DFT results

formula; space group; case; theory; remark; result
ordered PbS0.5Se0.25Te0.25; C2/m; -; LDA; doubtful; hole mass (harmonic mean over directions) 0.128 m_e
ordered Mg0.4Zn0.2Cd0.4O; Cm; -; r2SCAN; doubtful; hole mass (harmonic mean over directions) 0.840 m_e
At2Br; C2; sheet, 4 layers; rVV10; -; hole mass (harmonic mean over directions) 0.943 m_e
BaSiTe3; P-1; -; HSE06; doubtful; hole mass (harmonic mean over directions) 1.014 m_e
Hf5S6Se4; C2/m; -; r²SCAN+rVV10; -; hole mass (harmonic mean over directions) 0.322 m_e
CsICl6; R-3m; -; LDA; -; hole mass (harmonic mean over directions) 0.587 m_e
Hg2Zn8S2Te5Se3; C2; -; mBJ; -; "hole mass (harmonic mean over directions) 0.394 m_e; median energy of the optical transitions 5.472 eV"
ordered In0.4Ga0.6P; Imm2; -; HSE06; -; hole mass (harmonic mean over directions) 0.253 m_e
BaAl2O4; P21/m; -; PBEsol; doubtful; hole mass (harmonic mean over directions) 2.065 m_e
Cs2CuAs; Cmcm; -; SCAN; -; hole mass (harmonic mean over directions) 1.152 m_e
Pb2Ti4O9Cl2; C2/m; -; LDA; -; hole mass (harmonic mean over directions) 1.803 m_e
GaAlSeS; P3m1; -; r²SCAN+D3(BJ); -; hole mass (harmonic mean over directions) 0.511 m_e
Fr2Cs2CuBr3; Cmmm; -; PBEsol; -; "hole mass (harmonic mean over directions) 1.500 m_e; shear modulus (Hill average) 5.03 GPa; Young's modulus (Hill average) 13.07 GPa; highest zone-centre vibration of the computed cell 81.52 cm⁻¹; energy of mixing from Fr4CuBr3 and Cs4CuBr3 in the Cmmm structure -0.741 meV/atom; Poisson's ratio (Hill average) 0.299"
Ba4ZrTa2RuO12; R-3m; -; BEEF-vdW; doubtful; hole mass (harmonic mean over directions) 8.325 m_e
Ba3AsPO2Se6; P3m1; -; MS1; doubtful; hole mass (harmonic mean over directions) 0.755 m_e
ordered Mg0.75Zn0.25CN2; R-3m; -; HSE06; -; "hole mass (harmonic mean over directions) 0.902 m_e; energy of mixing from MgCN2 and ZnCN2 in the R-3m structure 0.161 meV/atom"
Y2Sc2Cu4O4Te3Se; I4mm; -; MS0; -; hole mass (harmonic mean over directions) 0.482 m_e
Zn12SbAs7O24; P1; -; HSE06; doubtful; hole mass (harmonic mean over directions) 3.356 m_e
Ba2PbSrO4; Cmmm; -; MN12-SX; -; hole mass (harmonic mean over directions) 0.873 m_e
NaMg2InSe4; I-42m; -; BEEF-vdW; -; hole mass (harmonic mean over directions) 0.615 m_e
CaCdI4; C2/m; -; r²SCAN+D3(BJ)+SOC; -; hole mass (harmonic mean over directions) 0.691 m_e
PtSnS; Pca21; -; MS0; doubtful; hole mass (harmonic mean over directions) 0.378 m_e
Ti2FePtSb2; I-42d; -; BEEF-vdW; doubtful; hole mass (harmonic mean over directions) 0.700 m_e
Cd3Hg2Se2Te3; Cm; -; r2SCAN; -; hole mass (harmonic mean over directions) 0.158 m_e
In2HfSiO7; Cm; -; HSE06; doubtful; hole mass (harmonic mean over directions) 2.399 m_e
Ag2WSe4; I-42m; -; LDA; -; hole mass (harmonic mean over directions) 0.718 m_e
BeZnGe2As4; I-4; -; HSE06; -; hole mass (harmonic mean over directions) 0.172 m_e
PbO; Pnma; sheet, 1 layer; rev-vdW-DF2; doubtful; hole mass (harmonic mean over directions) 0.536 m_e
ordered Al0.5Ga0.5SI; Pc; -; r²SCAN+D3(BJ); -; "hole mass (harmonic mean over directions) 0.791 m_e; shear modulus (Hill average) 12.62 GPa; Young's modulus (Hill average) 30.83 GPa; energy of mixing from GaSI and AlSI in the Pmn21 structure 1.032 meV/atom; Poisson's ratio (Hill average) 0.222"
ordered SrScAgTe1.5Se1.5; Amm2; -; r2SCAN; -; "hole mass (harmonic mean over directions) 0.364 m_e; median energy of the optical transitions 4.208 eV; energy of mixing from SrScAgTe3 and SrScAgSe3 in the Cmcm structure 16.32 meV/atom"
Rb3Li3Zn2CdS6; F222; -; SOGGA11; doubtful; hole mass (harmonic mean over directions) 1.063 m_e
Ca6HfSe8; Fm-3m; -; AK13; -; hole mass (harmonic mean over directions) 0.764 m_e